monoclinic hafnia, S incorporated on the O sublattice neighboring Zr incorporated on the Hf sublattice, charge +1, spin 1/2, on the O site with 3 Hf at a mean 2.08 Å, about C1 symmetry, nucleus: S with 2 O at 2.35 to 2.58 Å, 3 Hf at 2.43 to 2.78 Å and 1 Zr at 2.89 Å, part of the defect and with the most spin; DD-PBE0 on HSE06 geometries (remark: this charge is never the stable one; the isotropic part lacks core polarization); ³³S Fermi contact hyperfine coupling 24.9 MHz; ³³S axial hyperfine coupling constant b (where A∥ = a + 2b) 58.3 MHz
ligand redistribution GeCl(CH3)3(g) + Al(CH3)3(g) → Ge(CH3)4(g) + Al(CH3)2Cl(g); ωB97M-V//ωB97X-D3(BJ) (remark: not checked against measurements); ΔH‡(298 K) relative to separated reactants on the singlet surface 60.0 kJ/mol